DFT results

compound	symmetry	case	method	remark	result
bare Co(0001) surface	-	reaction CoCp2 → C10H9Co* + H* (by C-H scission; CoCp2 = bis(cyclopentadienyl)cobalt) at a full inhibitor layer of (dimethylamino)trimethylsilane (bound by SiMe3(NMe2) → SiC5H14N* + ½ H2; 2.0 per nm²), less one molecule per cell,, lateral cell area: 1.47 nm²	r²SCAN+rVV10	its electronic state is in doubt	q$_{Bader}$ of the reacting Co atom at the transition state 0.03 e; q$_{Bader}$ of the reacting C atom at the transition state -0.22 e; q$_{Bader}$ of the reacting H atom at the transition state -0.04 e
(111)-oriented SrTiO$_{3}$/CaHfO$_{3}$ perovskite superlattice	-	3 and 1 cation planes in turn, stress-free, space group R3	DD-PBE0 on r²SCAN+rVV10 geometries	not checked against measurements	computed electronic band gap 4.2 eV
ZnInGaO4	R3m	V on Ga's site, ordered model, charge +2, no free-carrier scattering, 1e20 defects/cm³, averaged over directions	r²SCAN + T-matrix and Boltzmann transport	this method missed its lab check on dopants that give free carriers; the defect's scattering is probably a little low; the real, disordered material conducts heat much less well	LTC at 300 K with a 20 nm boundary MFP 5.22 W/(m·K); LTC at 300 K with a 100 nm boundary MFP 9.29 W/(m·K); LTC at 300 K with a 1000 nm boundary MFP 15.9 W/(m·K)
wurtzite AlN co-doped with Mg (16.7% of cation sites) and Si (16.7% of cation sites)	-	(0001)-oriented film at -3% biaxial strain, single Al$_{32}$Mg$_{8}$Si$_{8}$N$_{48}$ special quasirandom structure	r²SCAN+rVV10	not checked against measurements	static k value perpendicular to the c-axis at fixed strain 7.63; static relative permittivity ε$_{r}$ along c at constant strain 8.94
β-Si3N4(0001) with 6.0 OH and 6.0 NH per nm²	-	reaction N-H* + HfCl4 → N-HfCl3* + HCl, 1.50 nm² cell	HSE06-D3(BJ)//r²SCAN+rVV10	not checked against measurements; other bonds change too; the slab has a lower form	adsorbed-product state energy with respect to the isolated reactants 0.01 eV; reaction energy between isolated reactants and isolated products 0.44 eV; desorption energy of the gaseous by-product 0.43 eV
Mn substituting for Hf in free-standing monolayer 1T-HfS$_{2}$	-	-	dielectric-dependent range-separated hybrid r²SCAN	the defect holds the carrier little better than the perfect sheet does; one charge is never the lowest in HSE06 (negative U); such values missed their lab check	(+1/0) defect level above the top of the valence band -0.21 eV; (+1/0) defect level below the bottom of the conduction band 3.26 eV; ε(+1/0) − E$_{vac}$ -7.70 eV
intermediate of the gas-phase ligand exchange BCl3 + Al(N(CH3)2)3 → BCl2N(CH3)2 + Al(N(CH3)2)2Cl	-	singlet, with both the reactant and the product bonds	PW6B95-D3(BJ)//ωB97X-D3(BJ)	not checked against measurements	relative enthalpy at 298 K (vs. separated reactants) -167.2 kJ mol⁻¹
F-covered amorphous SiO$_{2}$ (4.1 F atoms/nm²)	-	reaction Si* + F* + CH3OH(g) → Si(OCH3)* + HF(g) at a top Si atom (originally bonded to 3 O and 1 F), lateral cell area of 1.45 nm²	ωB97M-V//r²SCAN+rVV10	not checked against measurements; one patch of a glass that a learned potential made	reaction energy of the ligand's uptake 0.27 eV
second transition state in the aqueous cleavage of the Ge-O bond of Ge(OH)3-OSiH3 (a cluster model of SiGe's oxide) by Cl⁻	-	3 further explicit waters, etchant at 1 mol/L, associative path; at this point: Ge-O breaks	ωB97M-V/SMD//B3LYP-D4	-	Ge–O(leaving group) Wiberg bond index 0.13; IAO charge on the central Ge atom 1.59 e; IAO-derived partial atomic charge on the O being displaced -1.04 e
the gas-phase dissociation Zr(MeCp) → Zr + MeCp	-	-	PBE0-D3(BJ)//ωB97X-D3(BJ)	not checked against measurements; a ground state's spin is unsure; an atom's spin-orbit lowering may be too small	BDE at 0 K 4.35 eV
wurtzite beryllium oxide	P6$_{3}$mc, hexagonal	Cr$_{Be}$ center, isotropic average, -1 charge state, 5 unpaired spins, electron-phonon scattering not included	HSE06 (partly with r²SCAN force constants) + T-matrix and Boltzmann transport	the same calculation in r2SCAN missed its lab check on dopants that give free carriers; the defect's scattering is probably a little low; leaves out scattering by the defect's spin or reorientation	300 K lattice thermal conductivity at a defect density of 1E17 cm-3 381 W/(m·K); lattice thermal conductivity κ$_{L}$ (300 K, 1e18 defects/cm³) 373 W/(m·K); lattice thermal conductivity at 300 K for a defect concentration of 1 × 10¹⁹ cm⁻³ 318 W/(m·K); lattice thermal conductivity κ$_{L}$ (300 K, 1e20 defects/cm³) 158 W/(m·K); lattice thermal conductivity at 300 K for a defect concentration of 1 × 10²¹ cm⁻³ 42.8 W/(m·K)
O-site vacancy in 1:1 In:Ga amorphous oxide (cation atomic ratio)	-	structure 1, 180 atoms per cell, E$_{F}$ = E$_{C}$, μ = ½E(O$_{2}$)	HISS	a learned potential made the glass; not checked against measurements; corrected for the glass's own relaxation	E$_{f}$ at the most stable site (q = +2) 2.67 eV
surface-bound SiH$_{2}$Br on silicon-terminated Mo$_{3}$Si(110)	-	-	rev-vdW-DF2	-	shortest interfacial Si–Mo bond, adsorbate Si to surface Mo 2.50 Å; shortest Si(adsorbate)–Si(surface) bond length 2.71 Å; shortest interfacial H–Mo bond, adsorbate H to surface Mo 1.85 Å; maximum Si-H bond length within the adsorbate 1.68 Å; Si-Br bond length of the adsorbed species 2.37 Å
amorphous oxide with a metal composition of In:Ga:Zn = 1:2:1	-	Ga atom (with a share of the trapped electrons; neighbours O at 1.84, 1.86 and 1.99 Å; nearest metal Ga at 2.47 Å; 1.64 Å from the defect) at an O vacancy (charge 0; the missing O was bonded to 3 Ga; nearest metals Ga at 1.6 Å, Ga at 1.6 Å, Ga at 2.4 Å, Ga at 3.2 Å and Zn at 3.4 Å)	LAK on r²SCAN geometries	such values missed their lab check; a learned potential made the glass	C_Q(⁷¹Ga) 23.9 MHz; asymmetry parameter η of the electric field gradient tensor 0.55
the Σ59 (553)[1-10] symmetric tilt grain boundary in fluorite CoSi2	-	-	r²SCAN + Landauer transport	this method missed its lab check on pure metals' clean boundaries; a lower structure may exist	area-specific resistance 3.51 fΩ m²; mean probability of electron backscattering at the interface 74.1 %; Landauer conductance per unit cross-sectional area 0.2112 ×10¹⁵ S/m²
one Ni atom on free-standing monolayer h-BN with a single B vacancy, at 2% biaxial tension	-	as-landed position, N$_{sheet}$ = 71 with PBC	r²SCAN+rVV10	-	highest occupied level relative to vacuum on the atom side -5.33 eV; LUMO energy relative to the vacuum level on the atom's side -4.76 eV
vacuum-separated Hf$_{0.5}$Zr$_{0.5}$O$_{2}$ (111) slab containing 5 cation planes and constructed from the non-centrosymmetric orthorhombic structure (space group Pca2_1)	-	adsorbed OH⁻/H⁺ pairs at 1 per 45 Å² (anion on the positive face, cation on the negative), alternately stacked Hf and Zr planes, polar direction parallel to c	r²SCAN+rVV10	not checked against measurements	effective co-ordination number of cation layer 1, counting inwards from the face with positive bound polarisation charge 6.0; effective co-ordination number of cation layer 2, counting inwards from the face with positive bound polarisation charge 6.7; effective co-ordination number of cation layer 3, counting inwards from the face with positive bound polarisation charge 6.8; effective co-ordination number of cation layer 4, counting inwards from the face with positive bound polarisation charge 6.8; effective co-ordination number of cation layer 5, counting inwards from the face with positive bound polarisation charge 5.9
the gas-phase ion-pair formation e⁻ + TaCl2(NMe2) → TaCl(NMe2)⁺ + Cl⁻ + e⁻	-	-	PBE0-D3(BJ)//ωB97X-D3(BJ)	not checked against measurements; a ground state's spin is unsure	minimum energy thermochemically required for the reaction at 0 K 7.83 eV
amorphous Al$_{2}$O$_{3}$ with 7.2 OH/nm²	-	reaction O-H* + AlMe3 → O-AlMe2* + CH4 (AlMe3 = trimethylaluminium) at a full inhibitor layer of bis(dimethylamino)dimethylsilane (bound by SiMe2(NMe2)2 + H* → SiC4H12N* + C2H7N; 1.8 per nm²), less one molecule per cell,, A = 1.11 nm², P = 10 Pa	transition-state theory on optB88-vdW//r²SCAN+rVV10	not checked against measurements; one patch of a glass that a learned potential made; the slab has a lower form; with estimated vibrations	log10(r$_{net}$ / s⁻¹) per site at 150 °C, competing reactions neglected 3.6; log10(r$_{net}$ / s⁻¹) per site at 250 °C, competing reactions neglected 4.4; log10(r$_{net}$ / s⁻¹) per site at 350 °C, competing reactions neglected 4.4
clean TiSi$_{2}$(001) with the C54 structure	-	reaction [C5H4N]* + Ru(tmm)(CO)3 → [C5H4N]Ru(tmm)(CO)2* + CO (Ru(tmm)(CO)3 = tricarbonyl(trimethylenemethane)ruthenium) at a full inhibitor layer of pyridine (bound by pyridine → C5H4N* + H*; 3.8 per nm²), less one molecule per cell,, A = 1.57 nm², P = 10 Pa	transition-state theory on r²SCAN+rVV10	not checked against measurements; a structure isn't fully relaxed; an upper limit; from a constrained structure, not a true saddle; the slab has a lower form; the true top may be higher; with estimated vibrations	log₁₀ of the Arrhenius prefactor for the surface reaction starting from the adsorbed state, in s⁻¹, at 250 °C 11.4; log10(k/s⁻¹) from the adsorbed state at 250 °C -13.3
4H-silicon carbide	P6$_{3}$mc, hexagonal	F$_{C}$ center, k-type C site, M = 1 μB (q = 0), M = 0 μB (q = -1), metastable structure at q = -1	r2SCAN	one charge would lose its carrier to a band; such energies were too low in their lab check	vertical defect-to-conduction-band transition energy, initial charge -1 0.38 eV; vertical emission energy for recombination of a valence band hole with the defect in charge state -1 2.22 eV
gas-phase dissociation BCl3(py) → BCl2(py) + Cl	-	py: pyridine	B2GP-PLYP-D3(BJ)//ωB97X-D3(BJ)	not checked against measurements	BDE at 0 K 3.79 eV
clean TiN(100)	-	reaction [C2H3O2]* + Zr(NMe2)4 → NMe2* + [C2H3O2]Zr(NMe2)3* (Zr(NMe2)4 = tetrakis(dimethylamido)zirconium) at a full inhibitor layer of acetic acid (bound by AcOH → C2H3O2* + ½ H2; 5.6 per nm²), lateral cell area: 1.78 nm²	r²SCAN+rVV10	an unconfirmed saddle	q$_{Bader}$ of the reacting Ti atom at the transition state 1.98 e; q$_{Bader}$ of the reacting O atom at the transition state -1.29 e; q$_{Bader}$ of the reacting Zr atom at the transition state 2.44 e; q$_{Bader}$ of the reacting N atom at the transition state -1.20 e
bare W(110)	-	reaction HfCl4 → HfCl3* + Cl* at a full inhibitor layer of 1,3-dimethylimidazol-2-ylidene (bound by IMe → C5H7N2* + ½ H2; 3.4 per nm²), 1.48 nm² cell	rev-vdW-DF2//r²SCAN+rVV10	not checked against measurements; from a constrained structure, not a true saddle; the inhibitors move aside, over an unknown barrier; the top may be a constrained point on the way into the layer	transition-state energy referenced to the reactants at infinite separation 0.12 eV; shift of the transition-state energy by the inhibitor, inhibited less uninhibited surface, each at its best site 2.74 eV